First-principles data

rhombohedral CdGa<sub>4</sub>Sb<sub>4</sub>S (space group No. 160) by DFT (PBEsol) => enthalpy of formation -0.2 eV per atom
orthorhombic IrFe<sub>3</sub>Ru<sub>5</sub> (space group No. 44) by DFT (r2SCAN) (remark: doubtful) => enthalpy of formation 0.1 eV per atom
hexagonal Ca<sub>3</sub>AuIn<sub>3</sub>SiGe (space group No. 174) by PET-MAD-S 1.6 (machine-learned potential) => enthalpy of formation -0.6 eV per atom
tetragonal AuCu<sub>2</sub> (space group No. 139) by hybrid DFT (HSE06) (remark: doubtful: it includes the strain energy of another functional's geometry) => enthalpy of formation 0.0 eV per atom
monoclinic Sc<sub>4</sub>Mn<sub>4</sub>Si<sub>3</sub>Ge (space group No. 6) by DFT (r2SCAN) => enthalpy of formation -0.7 eV per atom
rhombohedral VCd<sub>3</sub>Ga<sub>3</sub> (space group No. 166) by GAM => enthalpy of formation 0.0 eV per atom
monoclinic Ni<sub>7</sub>RhPd<sub>2</sub> (space group No. 5) by hybrid DFT (HSE06) => enthalpy of formation -0.2 eV per atom
rhombohedral BaCa<sub>6</sub> (space group No. 148) by optPBE-vdW (remark: doubtful: it includes the strain energy of another functional's geometry) => enthalpy of formation 0.0 eV per atom
orthorhombic Zr<sub>2</sub>O (space group No. 58) by DFT (PBEsol) => enthalpy of formation -1.9 eV per atom
rhombohedral AuInBi (space group No. 166) by DFT (r2SCAN) (remark: doubtful: it includes the strain energy of another functional's geometry) => enthalpy of formation -0.1 eV per atom
orthorhombic Rb<sub>3</sub>KC<sub>4</sub>O<sub>4</sub> (space group No. 38) by SevenNet-0 (machine-learned potential) => enthalpy of formation -1.0 eV per atom
monoclinic Ag<sub>2</sub>CdSnTe<sub>3</sub>Se (space group No. 8) by PET-OMat-S+D3(BJ) (machine-learned potential) => enthalpy of formation -0.2 eV per atom
orthorhombic Mn<sub>3</sub>PtNi<sub>4</sub> (space group No. 65) by r2SCAN+rVV10 => enthalpy of formation -0.3 eV per atom
tetragonal BaSr<sub>4</sub>Ca (space group No. 123) by DFT-LDA (remark: doubtful: it includes the strain energy of another functional's geometry) => enthalpy of formation 0.1 eV per atom
tetragonal VCr<sub>7</sub> (space group No. 139) by vdW-DF2 (remark: doubtful: it includes the strain energy of another functional's geometry) => enthalpy of formation 0.0 eV per atom
rock-salt silver chloride (space group No. 225) by DFT (r2SCAN) => enthalpy of formation -0.6 eV per atom; vs measured: formation enthalpy -127 kJ/mol (cubic, 293 K)